Calculated properties

We ran ωB97M-V/SMD//B3LYP-D4 with no outer waters on [Ce(C$_{2}$HO$_{4}$)(H$_{2}$O)$_{8}$]³⁺(aq) (capped square antiprismatic, singlet, ligand bound by 1 carboxyl O, protonated at carboxyl O; ligand, in any protonation state: oxalate) and found that its q$_{IAO}$(Ce) is 1.50 e, its oxalate ligand IAO charge is -0.36 e, its mean net charge per inner-sphere water molecule in the intrinsic atomic orbital basis is 0.23 e and its q$_{IAO}$(most positive H) is 0.443 e. When [Ce(H$_{2}$PO$_{4}$)$_{2}$(H$_{2}$O)$_{6}$]⁺(aq) (square antiprismatic, doublet, ligand bound by 2 phosphoryl O, protonated at phosphoryl O ×4; ligand, in any protonation state: phosphate) is calculated with ωB97M-V/SMD//B3LYP-D4 with no outer waters, the q$_{IAO}$(Ce) is 1.47 e, the average H$_{2}$PO$_{4}$ ligand charge (IAO) is -0.65 e, the mean net charge per inner-sphere water molecule in the intrinsic atomic orbital basis is 0.14 e, the q$_{IAO}$(most positive H) is 0.437 e and the spin population on Ce is 1.01.